r²SCAN ΔSCF on r²SCAN+rVV10 geometries run on clean (0001) surface of ruthenium, surface Ru atom (bonded to H and 9 Ru, and to C of the adsorbate; level with the adsorbate-free surface's top heavy atom; one of 2 alike) beside intact adsorbed Hf(MeCp)2Me(OMe), surface coverage 0.63 nm⁻² (remark: its lab check passed, but had no case like this; partly dissociated, with a bond stretched by over 18%; at best metastable, as a reacted form is lower) finished: core-level Ru 3d5/2 binding energy (from the Fermi level, calibrated to one measured line) = 279.68 eV, core-level Ru 3d5/2 binding-energy shift (relative to the substrate's own line) = -0.31 eV, initial-state part of the Ru 3d5/2 shift (relative to the substrate's own line) = -0.27 eV, final-state (screening) part of the Ru 3d5/2 shift (relative to the substrate's own line) = -0.04 eV